According to r²SCAN+rVV10, Br6 Cd1 Dy1 Rb1 (space group P-31c, #163) has an n-type DOS effective mass of 1.0 m_e, a N_C (300 K) of 2.5e+19 cm⁻³, an energy offset of the second conduction band from the first of 0.00 eV, a hole effective mass of 6.7 m_e, a valence-band density-of-states effective mass of 9.1 m_e and a hole effective density of states (Nv) at room temperature of 6.9e+20 cm⁻³.
At the r²SCAN level, As1 La1 Mn2 N2 (space group P2_1/m, #11) shows a computed bandgap energy of 0.0 eV.